{"compound": "amorphous Si3N4 with 4.3 NH2 and 4.3 NH per nm²", "system": "reaction N-H* + SiMe3(NMe2) → N-SiMe3* + HNMe2 (SiMe3(NMe2) = (dimethylamino)trimethylsilane), 1.16 nm² cell", "method": "ωB97M-V//r2SCAN+rVV10", "remark": "r2SCAN+rVV10 missed its lab check on barriers; its edge-sharing tetrahedra may be unusually reactive; one patch of a glass that a learned potential made; the slab has a lower form", "surface reaction barrier starting from the adsorbed state [eV]": 1.45, "transition-state energy relative to the separated reactants [eV]": 0.66}
{"compound": "H-terminated Si(110) (one H per top-layer Si atom)", "system": "reaction Si-H* + PH2(tBu) → Si-PH(tBu)* + H2 (PH2(tBu) = (tert-butyl)phosphine), 1.25 nm² supercell", "method": "rev-vdW-DF2//r2SCAN+rVV10", "remark": "r2SCAN+rVV10 missed its lab check on barriers", "surface reaction barrier starting from the adsorbed state [eV]": 1.87, "transition-state energy relative to the separated reactants [eV]": 1.56}
{"compound": "hydroxylated monoclinic ZrO2(-111), with 4.5 bridging OH per nm²", "system": "reaction RuCp2 → Ru(C5H5)* + C5H5* (RuCp2 = bis(cyclopentadienyl)ruthenium), 1.33 nm² cell", "method": "ωB97M-V//r2SCAN+rVV10", "remark": "r2SCAN+rVV10 missed its lab check on barriers; the saddle may be that of another motion", "surface reaction barrier starting from the adsorbed state [eV]": 2.40, "transition-state energy relative to the separated reactants [eV]": 1.45}
{"compound": "methyl-functionalized amorphous SiO₂ (model of SiOCH) with 2.8 Si-CH₃/nm² and 1.4 OH/nm²", "system": "reaction O-H* + SiMe2(NMe2)2 → O-SiMe2(NMe2)* + HNMe2 (SiMe2(NMe2)2 = bis(dimethylamino)dimethylsilane), 1.45 nm² supercell", "method": "optB88-vdW//r2SCAN+rVV10", "remark": "r2SCAN+rVV10 missed its lab check on barriers; one patch of a glass that a learned potential made; the slab may have a lower form", "surface reaction barrier starting from the adsorbed state [eV]": 0.52, "transition-state energy relative to the separated reactants [eV]": -0.58}
{"compound": "Si₀.₅Ge₀.₅(100)(2×1) with one F per dimer atom", "system": "etch step F2(g) → F (on a further Si) + F (on its neighbour Ge and a further Si), with the surface's Ge-Si parted (the first reaction of F2 near the Ge-Ge back bond of (*Ge)2GeF2; once the site has reacted with 1 F2), 1.22 nm² surface cell", "method": "RPBE//r2SCAN+rVV10", "remark": "r2SCAN+rVV10 missed its lab check on barriers; another bond may react more easily; one random arrangement of the alloy; the saddle may be that of another motion", "E(TS) − E(adsorbed state) [eV]": 0.06, "transition-state energy relative to the separated reactants [eV]": 0.27, "activation barrier in the reverse direction [eV]": 5.17, "overall barrier height, max(Ej − Ei) for state j after state i [eV]": 0.27}
{"compound": "uncovered monoclinic HfO₂ (001)", "system": "etch step *OH + *OH → *O + H2O(g) (H2O forming from OH and a neighbouring OH; once the site has reacted with 2 HBr), 1.06 nm² surface cell", "method": "HSE06-D3(BJ)//r2SCAN+rVV10", "remark": "not checked against measurements; the initial surface may have a lower form; the surface is metastable, as it has a lower form", "activation energy [eV]": 1.40, "effective activation energy Ea,eff (largest uphill climb from any state to a later one, desorption included) [eV]": 1.81}
{"compound": "clean TiN(100) surface", "system": "reaction SiMe2(NMe2)2 → SiMe2(NMe2)* + NMe2* (SiMe2(NMe2)2 = bis(dimethylamino)dimethylsilane), 1.16 nm² supercell", "method": "RPBE//r2SCAN+rVV10", "remark": "r2SCAN+rVV10 missed its lab check on barriers", "surface reaction barrier starting from the adsorbed state [eV]": 1.25, "transition-state energy relative to the separated reactants [eV]": 2.15}
{"compound": "clean α-Al₂O₃(0001) surface", "system": "etch step Cl2(g) → Cl (on 1 Al) + Cl (on 1 O) (Cl2 breaking its Cl-Cl bond), 1.37 nm² surface cell", "method": "ωB97M-V//r2SCAN+rVV10", "remark": "not checked against measurements", "E(TS) − E(adsorbed state) [eV]": 0.43, "transition-state energy relative to the separated reactants [eV]": 0.06, "activation barrier in the reverse direction [eV]": 0.97}